First-principles data

rev-vdW-DF2 predicts that Al_3 on α-cristobalite SiO2(101) with 4.9 F/nm² (lowest form found, unreacted with the surface) (remark: the same calculation in r2SCAN+rVV10 missed its lab check; rests on an intact structure that is metastable against reacting with the surface) has a binding energy per atom against isolated adatoms (positive if bound) of 1.14 eV, an energy to detach one atom as an isolated adatom of 2.08 eV, an energy per atom relative to the bulk metal of 1.96 eV and a binding energy per atom against free atoms (positive if bound) of 1.38 eV.
r2SCAN+rVV10 predicts that W_6 on F-terminated TiN(111), F filling every site of the next N layer (lowest form found, unreacted with the surface) (remark: this method missed its lab check; a larger cell may hold a lower, longer shape; rests on an intact structure that is metastable against reacting with the surface; the heaped form may be barely stable, or a saddle; an idealized termination) has a binding energy per atom against isolated adatoms (positive if bound) of 4.34 eV, an energy to detach one atom as an isolated adatom of 6.10 eV, an energy per atom relative to the bulk metal of 3.79 eV, a binding energy per atom against free atoms (positive if bound) of 4.56 eV, an energy to split into adsorbed clusters of 4 and 2 atoms of 8.27 eV and an energy to split into adsorbed clusters of 3 and 3 atoms of 8.81 eV.